{"formula": "LaCu4Ni", "sg": "Cmmm", "xc": "PBEsol", "mean interatomic distance between copper and its 6 nearest neighbouring atoms [Å]": 2.490}